r2SCAN molecular dynamics run on clean Al(111) + 3.6 O/nm², recoil ejection of Al from the surface, Al launched straight out along the surface normal, E_recoil = 6.779 eV, 6×Al-Al + 2×Al-O bonds, 0.61 Å under the highest atom, A = 0.83 nm², T = 0 K, one run finished: rise of the Al (at 7.82 fs) = 0.54 Å, rise of the Al (at 15.87 fs) = 1.08 Å, rise of the Al (at 22.83 fs) = 1.52 Å, rise of the Al (at 31.91 fs) = 2.06 Å, rise of the Al (at 42.25 fs) = 2.59 Å, rise of the Al (at 52.24 fs) = 3.03 Å